Calculated properties

TaTi3Si4 in Pmmm, Zr substituting for Ta, 1 in 4 / MACE-MPA-0 (machine-learned potential) / substitution energy: -0.6 eV
WMn2Sn in Fm-3m, #225, (110) slab, d_slab = 4.3 Å / DFT-PBE (remark: doubtful) / density of states within about 0.2 eV of the Fermi level: 1.786 states/eV per atom
Ta2O5 (tantala) in Cmmm, #65 / HSE06@PBE / calculated band gap: 4.0 eV [expt.: Ta2O5 (phase not stated): band gap 4.2 eV (300 K)]
Pt3Au2Ag in Amm2, #38, (010) slab, d_slab = 4.2 Å / BLYP (remark: doubtful: it includes the strain energy of another functional's geometry) / surface energy: 1.0 J/m2